Computed values

compound, symmetry, system, method, remark, result
monoclinic C7H5BrO2, No. 4, -, HSE06+D3(BJ), -, calculated Eg (direct) 3.118 eV
Cs2AgSbCl6 double perovskite, -, -, M05-2X, -, calculated Eg (direct) 5.760 eV
monoclinic Ba2Y2O5, No. 14, keeping the Ba2Bi2O5 lattice, hybrid DFT (HSE06), "doubtful: a control may not isolate what it is meant to, or may not be quite as described", calculated Eg (direct) 4.520 eV; median optical excitation energy 8.975 eV
triclinic C26H10N4O4, No. 2, -, HISS+SOC, -, calculated Eg (direct) 0.835 eV
tetragonal RbLiHgSe2, No. 119, -, vdW-DF3-opt2, -, calculated Eg (direct) 0.586 eV
trigonal Mg2BeCd3Se6, No. 156, -, B3LYP, -, calculated Eg (direct) 2.326 eV
C3H5N9, P-1, at 1.5 GPa, PBE0, -, calculated Eg (direct) 5.372 eV
monoclinic Sr2GeO2Te2, No. 12, at a pressure of 3 GPa, DFT-PBEsol, -, calculated Eg (direct) 0.699 eV
monoclinic AuAgS4, No. 13, "(001) in-plane biaxial strain of +3%, no out-of-plane cell relaxation", hybrid DFT (HSE06), -, calculated Eg (direct) 1.636 eV; average in-plane stress (tensile positive) 2.015 GPa
tetragonal Hf2Ni2AlAs, No. 122, -, r2SCAN+rVV10, -, calculated Eg (direct) 0.681 eV
alpha-Zn2V2O7, No. 15, at a pressure of 4.5 GPa, hybrid DFT (HSE06), -, calculated Eg (direct) 3.602 eV
RbSbTe2, R3m, -, DFT (r2SCAN), -, calculated Eg (direct) 1.419 eV